Computed values

triclinic ZnGa2Se2S2 in P1 by r²SCAN (remark: signs depend on the cell's orientation) -> piezoelectric stress coefficient e21 -0.01 C m⁻², piezoelectric stress coefficient e22 0.01 C m⁻², piezoelectric stress coefficient e23 0.00 C m⁻², piezoelectric stress coefficient e24 -0.02 C m⁻², piezoelectric stress coefficient e25 -0.08 C m⁻², piezoelectric stress coefficient e26 0.02 C m⁻²
tetragonal CdP2 in I4122 by r²SCAN (remark: signs depend on the cell's orientation) -> piezoelectric stress coefficient e14 -0.27 C m⁻²
BaYMgNbO6 in P1 by r²SCAN (remark: signs depend on the cell's orientation) -> piezoelectric stress coefficient e11 -0.18 C m⁻², piezoelectric stress coefficient e12 -0.09 C m⁻², piezoelectric stress coefficient e13 -0.10 C m⁻², piezoelectric stress coefficient e14 0.05 C m⁻², piezoelectric stress coefficient e15 0.06 C m⁻², piezoelectric stress coefficient e16 -0.12 C m⁻²
rhombohedral KCd(NO2)3 in R3 by r²SCAN (remark: signs depend on the cell's orientation) -> piezoelectric stress coefficient e11 0.21 C m⁻², piezoelectric stress coefficient e14 0.02 C m⁻², piezoelectric stress coefficient e15 -0.14 C m⁻², piezoelectric stress coefficient e22 -0.01 C m⁻², piezoelectric stress coefficient e31 -0.07 C m⁻², piezoelectric stress coefficient e33 -0.20 C m⁻²
tetragonal FeGeSbO6 in P42nm by r²SCAN+U and HSE06 (remark: signs depend on the cell's orientation) -> piezoelectric stress coefficient e15 0.08 C m⁻², piezoelectric stress coefficient e31 0.04 C m⁻², piezoelectric stress coefficient e33 -0.03 C m⁻²
CaBi2ZrO6 in R3 by r²SCAN (remark: signs depend on the cell's orientation) -> piezoelectric stress coefficient e11 -0.50 C m⁻², piezoelectric stress coefficient e14 -0.94 C m⁻², piezoelectric stress coefficient e15 -2.11 C m⁻², piezoelectric stress coefficient e22 -2.21 C m⁻², piezoelectric stress coefficient e31 -3.08 C m⁻², piezoelectric stress coefficient e33 -2.17 C m⁻²
monoclinic KBa2P5O15 in Pc by r²SCAN (remark: signs depend on the cell's orientation) -> piezoelectric stress coefficient e11 -0.03 C m⁻², piezoelectric stress coefficient e12 -0.30 C m⁻², piezoelectric stress coefficient e13 0.20 C m⁻², piezoelectric stress coefficient e15 0.03 C m⁻², piezoelectric stress coefficient e24 0.01 C m⁻², piezoelectric stress coefficient e26 -0.05 C m⁻²
trigonal Co3B7O13Cl boracite by r²SCAN+U and HSE06 (remark: signs depend on the cell's orientation) -> piezoelectric stress coefficient e15 -0.16 C m⁻², piezoelectric stress coefficient e22 0.26 C m⁻², piezoelectric stress coefficient e31 0.01 C m⁻², piezoelectric stress coefficient e33 0.32 C m⁻²
monoclinic LaMgFeSnO6 in Pc by r²SCAN+U and HSE06 (remark: signs depend on the cell's orientation) -> piezoelectric stress coefficient e31 -0.12 C m⁻², piezoelectric stress coefficient e32 -0.05 C m⁻², piezoelectric stress coefficient e33 -0.50 C m⁻², piezoelectric stress coefficient e35 -0.30 C m⁻²
tetragonal Cd4BeTe5 in I-4 by r²SCAN+rVV10 and r²SCAN (remark: signs depend on the cell's orientation) -> piezoelectric stress coefficient e14 0.07 C m⁻², piezoelectric stress coefficient e15 0.04 C m⁻², piezoelectric stress coefficient e31 0.06 C m⁻², piezoelectric stress coefficient e36 0.07 C m⁻²
Ba3SrMg2Te2O12 in R3m by r²SCAN (remark: signs depend on the cell's orientation) -> piezoelectric stress coefficient e15 0.08 C m⁻², piezoelectric stress coefficient e22 0.14 C m⁻², piezoelectric stress coefficient e31 0.09 C m⁻², piezoelectric stress coefficient e33 -0.12 C m⁻²
monoclinic La5V2O12 in C2 by PBEsol+U (remark: signs depend on the cell's orientation) -> piezoelectric stress coefficient e34 0.65 C m⁻², piezoelectric stress coefficient e36 -0.14 C m⁻²
Ag2SnSiTe4 in Fmm2 by r²SCAN+rVV10 and r²SCAN (remark: signs depend on the cell's orientation) -> piezoelectric stress coefficient e15 0.26 C m⁻², piezoelectric stress coefficient e24 0.27 C m⁻², piezoelectric stress coefficient e31 0.05 C m⁻², piezoelectric stress coefficient e32 0.18 C m⁻², piezoelectric stress coefficient e33 0.04 C m⁻²
monoclinic CsNa2Be6(BO3)5 in C2 by r²SCAN (remark: signs depend on the cell's orientation) -> piezoelectric stress coefficient e14 0.01 C m⁻², piezoelectric stress coefficient e16 0.09 C m⁻², piezoelectric stress coefficient e21 0.02 C m⁻², piezoelectric stress coefficient e22 0.05 C m⁻², piezoelectric stress coefficient e23 0.04 C m⁻², piezoelectric stress coefficient e25 0.01 C m⁻²
monoclinic Sn3GeSe4 in Pm by r²SCAN+rVV10 and r²SCAN (remark: signs depend on the cell's orientation) -> piezoelectric stress coefficient e31 -0.15 C m⁻², piezoelectric stress coefficient e32 -0.16 C m⁻², piezoelectric stress coefficient e33 -0.40 C m⁻², piezoelectric stress coefficient e35 -0.05 C m⁻²
c-Zr3N4 in I-43d by r²SCAN (remark: signs depend on the cell's orientation) -> piezoelectric stress coefficient e14 -0.85 C m⁻²
Cu2CrSe4 in P-42m by r²SCAN+rVV10 and r²SCAN (remark: signs depend on the cell's orientation) -> piezoelectric stress coefficient e14 0.09 C m⁻², piezoelectric stress coefficient e36 0.23 C m⁻²
rhombohedral YInSe2 in R3m by r²SCAN+rVV10 and r²SCAN (remark: signs depend on the cell's orientation) -> piezoelectric stress coefficient e15 0.24 C m⁻², piezoelectric stress coefficient e22 -0.25 C m⁻², piezoelectric stress coefficient e31 0.69 C m⁻², piezoelectric stress coefficient e33 0.51 C m⁻²
tetragonal Na3PS4 by r²SCAN (remark: signs depend on the cell's orientation) -> piezoelectric stress coefficient e14 0.35 C m⁻², piezoelectric stress coefficient e36 0.31 C m⁻²
tetragonal BaPdTe in I41md by r²SCAN+rVV10 and r²SCAN (remark: signs depend on the cell's orientation) -> piezoelectric stress coefficient e15 0.25 C m⁻², piezoelectric stress coefficient e31 0.16 C m⁻², piezoelectric stress coefficient e33 -0.42 C m⁻²
orthorhombic YCuS2 in P212121 by r²SCAN (remark: signs depend on the cell's orientation) -> piezoelectric stress coefficient e14 0.29 C m⁻², piezoelectric stress coefficient e25 0.05 C m⁻², piezoelectric stress coefficient e36 -0.09 C m⁻²
C4H8ClLiO2 in P212121 by r²SCAN+rVV10 and r²SCAN (remark: signs depend on the cell's orientation) -> piezoelectric stress coefficient e14 0.00 C m⁻², piezoelectric stress coefficient e25 0.00 C m⁻², piezoelectric stress coefficient e36 -0.01 C m⁻²
tetragonal Cs2V5O13 in I4mm by r²SCAN+U and HSE06 (remark: signs depend on the cell's orientation) -> piezoelectric stress coefficient e15 -0.08 C m⁻², piezoelectric stress coefficient e31 -0.24 C m⁻², piezoelectric stress coefficient e33 -0.07 C m⁻²
MnIn2Se2S2 in C2 by r²SCAN+rVV10 and PBEsol+U (remark: signs depend on the cell's orientation) -> piezoelectric stress coefficient e14 0.05 C m⁻², piezoelectric stress coefficient e16 -0.21 C m⁻², piezoelectric stress coefficient e21 -0.32 C m⁻², piezoelectric stress coefficient e22 -0.02 C m⁻², piezoelectric stress coefficient e23 0.23 C m⁻², piezoelectric stress coefficient e25 0.03 C m⁻²